1. amorphous Hf2Si2O5N2, reaction Si-O + NH3 → Si-NH2 + H-O of one molecule with one Si-O bond, at one 1.59 Å bond picked as typical, with the attacked Si bonded to 4 O, and the leaving O to 1 Si and 1 Hf at an angle of 129° to the bond: PBE0-D3(BJ) on r²SCAN+rVV10 geometries (remark: not checked against measurements; a learned potential made the glass; other bonds change too; the search is unsure in glasses with a metal) energy of the molecular precursor state relative to the gas-phase molecule plus the empty glass 1.35 eV
2. amorphous MgSiO3, reaction Mg-O + NH3 → Mg-NH2 + H-O of one molecule with one Mg-O bond, at one 2.09 Å bond picked as typical, with the attacked Mg bonded to 5 O, and the leaving O to 1 Si and 3 Mg at angles of 91°, 95° and 104° to the bond: rev-vdW-DF2 on r²SCAN+rVV10 geometries (remark: not checked against measurements; a learned potential made the glass; other bonds change too; the search is unsure in glasses with a metal) energy of the molecular precursor state relative to the gas-phase molecule plus the empty glass 1.94 eV
3. a-Si:H with 10 at.% H (H12Si108 model), reaction Si-Si + CH3OH → Si-OCH3 + H-Si of one molecule with one Si-Si bond, typical homopolar bond of 2.29 Å, target Si with 2 H and 2 Si neighbours, departing Si with 4 Si neighbours making 101°, 103°, 132° with the bond: r²SCAN on r²SCAN+rVV10 geometries (remark: not checked against measurements; a learned potential made the glass; some cells of the glass have a lower form) energy of the molecular precursor state relative to the gas-phase molecule plus the empty glass 1.33 eV
4. hydrogenated amorphous silicon carbonitride (SiCN:H) with 21% H (modelled as Si46N32C26H28), reaction Si-C + H2 → Si-H + H-C of one molecule with one Si-C bond, at one 2.03 Å bond picked for a low transition state, with the attacked Si bonded to 2 N and 2 C, and the leaving C to 4 Si at angles of 112°, 121° and 131° to the bond: rev-vdW-DF2 on r²SCAN+rVV10 geometries (remark: not checked against measurements; the glass is a bond-switching model; this glass's gap and easiest reactions may be those of defects) energy of the molecular precursor state relative to the gas-phase molecule plus the empty glass 0.08 eV
5. non-crystalline GeSe, reaction Ge-Se + H2O → Ge-OH + H-Se of one molecule with one Ge-Se bond, single bond of length 2.43 Å chosen for a low saddle-point energy, nearest neighbours 2 Se and 2 Ge for the attacked Ge and 2 Ge for the leaving Se, angle at the latter 94°: rev-vdW-DF2 on r²SCAN+rVV10 geometries (remark: not checked against measurements; a learned potential made the glass) energy of the molecular precursor state relative to the gas-phase molecule plus the empty glass -0.14 eV
6. BPSG (Si28B6P4O75 model, Si:B:P = 14:3:2), reaction B-O + H2S → B-SH + H-O of one molecule with one B-O bond, at one 1.37 Å bond between the attacked B (bonded to 3 O) and the leaving O (bonded to 1 B and 1 Si, bond angle 127°), selected for its low transition state: PBE0-D3(BJ) on r²SCAN+rVV10 geometries (remark: not checked against measurements; the glass is a bond-switching model) energy of the molecular precursor state relative to the gas-phase molecule plus the empty glass -0.14 eV
7. non-crystalline ZnSnO3, reaction Zn-O + H2O → Zn-OH + H-O of one molecule with one Zn-O bond, one scissile bond (2 Å, chosen for a low TS), attacked Zn center bound to 4 O, leaving-group O to 2 Zn and 1 Sn at 97° and 125° to the scissile bond: r²SCAN on r²SCAN+rVV10 geometries (remark: not checked against measurements; a learned potential made the glass; other bonds change too; the search is unsure in glasses with a metal; includes a lasting rearrangement of the glass) energy of the molecular precursor state relative to the gas-phase molecule plus the empty glass -0.09 eV
8. non-crystalline LaAlO3, reaction Al-O + CH3OH → Al-OCH3 + H-O of one molecule with one Al-O bond, one representative bond, r = 1.81 Å, attacked atom Al (neighbors O ×4), leaving atom O (neighbors Al ×2, La ×2, angles to the bond 94°/97°/158°): rev-vdW-DF2 on r²SCAN+rVV10 geometries (remark: not checked against measurements; a learned potential made the glass; other bonds change too; the search is unsure in glasses with a metal) energy of the molecular precursor state relative to the gas-phase molecule plus the empty glass 2.11 eV
9. non-crystalline GeSe2, reaction Se-Se + H2S → Se-SH + H-Se of one molecule with one Se-Se bond, at one 2.34 Å bond picked for a low transition state and for a low product, with the attacked Se bonded to 1 Se and 1 Ge, and the leaving Se to 1 Se and 1 Ge at an angle of 101° to the bond: rev-vdW-DF2 on r²SCAN+rVV10 geometries (remark: not checked against measurements; a learned potential made the glass; counted from a lower form of the glass) energy of the molecular precursor state relative to the gas-phase molecule plus the empty glass -0.49 eV
10. Si36O75H6 model of amorphous SiO2 with a 1:6 OH-to-Si ratio, reaction Si-OH + H2S → Si-SH + H2O of one molecule with one Si-OH bond, single typical site, bond length 1.61 Å, target Si coordination: 4 O, leaving O coordination: 1 H and 1 Si, angle to the bond at O: 117°: PBE0-D3(BJ) on r²SCAN+rVV10 geometries (remark: not checked against measurements; the glass is a bond-switching model) energy of the molecular precursor state relative to the gas-phase molecule plus the empty glass -0.27 eV
11. non-crystalline La2Si2O7, reaction Si-O + H2 → Si-H + H-O of one molecule with one Si-O bond, one scissile bond (1.63 Å, chosen for a low TS), attacked Si center bound to 4 O, leaving-group O to 1 Si and 2 La at 99° and 124° to the scissile bond: rev-vdW-DF2 on r²SCAN+rVV10 geometries (remark: not checked against measurements; a learned potential made the glass; other bonds change too; the search is unsure in glasses with a metal; includes a lasting rearrangement of the glass) energy of the molecular precursor state relative to the gas-phase molecule plus the empty glass 0.83 eV
12. non-crystalline Ta2O5, reaction Ta-O + CH3OH → Ta-OCH3 + H-O of one molecule with one Ta-O bond, one typical bond, r = 2.11 Å, θ(Ta–O–Ta) = 104°/127° to it, nearest neighbors of attacked Ta: 6 O, of leaving O: 3 Ta: r²SCAN on r²SCAN+rVV10 geometries (remark: not checked against measurements; a learned potential made the glass; other bonds change too; the search is unsure in glasses with a metal; includes a lasting rearrangement of the glass) energy of the molecular precursor state relative to the gas-phase molecule plus the empty glass 1.89 eV
13. amorphous SiOCN with 11% H (modelled as Si40O40N18C10H14), reaction Si-C + HCl → Si-Cl + H-C of one molecule with one Si-C bond, at one 1.98 Å bond picked for a low product, with the attacked Si bonded to 2 O, 1 N and 1 C, and the leaving C to 2 H and 2 Si at angles of 97°, 109° and 140° to the bond: PBE0-D3(BJ) on r²SCAN+rVV10 geometries (remark: not checked against measurements; the glass is a bond-switching model) energy of the molecular precursor state relative to the gas-phase molecule plus the empty glass -0.57 eV
14. boron-doped amorphous silica (4 B per 15 Si, Si30B8O72 supercell), reaction Si-O + NH3 → Si-NH2 + H-O of one molecule with one Si-O bond, at a typical Si–O–Si linkage of 144°, breaking bond 1.61 Å, target Si bonded to 4 O, leaving O to 2 Si: r²SCAN+rVV10 (remark: not checked against measurements; the glass is a bond-switching model) energy of the molecular precursor state relative to the gas-phase molecule plus the empty glass -0.40 eV
15. x = 1.5 composition of a-SiOₓ modeled by Si44O66, reaction Si-Si + H2 → Si-H + H-Si of one molecule with one Si-Si bond, single site chosen for a low-energy TS: bond length 2.36 Å, Si under attack bound to 2 O and 2 Si, departing Si bound to 2 O and 2 Si with angles of 97°, 115° and 117° to that bond: rev-vdW-DF2 on r²SCAN+rVV10 geometries (remark: not checked against measurements; the glass is a bond-switching model) energy of the molecular precursor state relative to the gas-phase molecule plus the empty glass 0.38 eV
16. non-crystalline La2Hf2O7, reaction Hf-O + H2 → Hf-H + H-O of one molecule with one Hf-O bond, one scissile bond (1.98 Å, chosen for a low TS), attacked Hf center bound to 6 O, leaving-group O to 1 Hf and 2 La at 106° and 128° to the scissile bond: r²SCAN on r²SCAN+rVV10 geometries (remark: not checked against measurements; a learned potential made the glass; the search is unsure in glasses with a metal; the energy may include a settling of the glass) energy of the molecular precursor state relative to the gas-phase molecule plus the empty glass 0.34 eV
17. non-crystalline CaMgSi2O6, reaction Si-O + NH3 → Si-NH2 + H-O of one molecule with one Si-O bond, local environment of one typical 1.68 Å bond: 4 O around the attacked Si, 2 Si and 1 Mg around the leaving O, whose remaining bonds make 96° and 126° with that bond: rev-vdW-DF2 on r²SCAN+rVV10 geometries (remark: not checked against measurements; a learned potential made the glass; other bonds change too; the search is unsure in glasses with a metal; includes a lasting rearrangement of the glass) energy of the molecular precursor state relative to the gas-phase molecule plus the empty glass 1.24 eV
18. amorphous As2Se3, reaction Se-Se + HCl → Se-Cl + H-Se of one molecule with one Se-Se bond, at one 2.35 Å bond picked for a low transition state and for a low product, with the attacked Se bonded to 1 Se and 1 As, and the leaving Se to 1 Se and 1 As at an angle of 92° to the bond: rev-vdW-DF2 on r²SCAN+rVV10 geometries (remark: not checked against measurements; a learned potential made the glass) energy of the molecular precursor state relative to the gas-phase molecule plus the empty glass 0.05 eV
19. non-crystalline Al2SiO5, reaction Al-O + HBr → Al-Br + H-O of one molecule with one Al-O bond, single 2.09 Å bond chosen for low ETS, 5 O around the attacked Al, 1 Si and 2 Al around the leaving O, whose other bonds make 92° and 132° with this one: PBE0-D3(BJ) on r²SCAN+rVV10 geometries (remark: not checked against measurements; a learned potential made the glass; the search is unsure in glasses with a metal) energy of the molecular precursor state relative to the gas-phase molecule plus the empty glass -0.62 eV
20. amorphous SiOₓ with x = 1.75 (modelled as Si40O70), reaction Si-Si + NH3 → Si-NH2 + H-Si of one molecule with one Si-Si bond, at one 2.3 Å bond picked for a low product, with the attacked Si bonded to 3 O and 1 Si, and the leaving Si to 3 O and 1 Si at angles of 110°, 110° and 111° to the bond: PBE0-D3(BJ) on r²SCAN+rVV10 geometries (remark: not checked against measurements; the glass is a bond-switching model) energy of the molecular precursor state relative to the gas-phase molecule plus the empty glass -0.09 eV
21. non-crystalline TiSi2O6, reaction Si-O + NH3 → Si-NH2 + H-O of one molecule with one Si-O bond, local environment of one typical 1.6 Å bond: 4 O around the attacked Si, 1 Si and 2 Ti around the leaving O, whose remaining bonds make 100° and 151° with that bond: r²SCAN on r²SCAN+rVV10 geometries (remark: not checked against measurements; a learned potential made the glass; other bonds change too; the search is unsure in glasses with a metal; includes a lasting rearrangement of the glass) energy of the molecular precursor state relative to the gas-phase molecule plus the empty glass -0.11 eV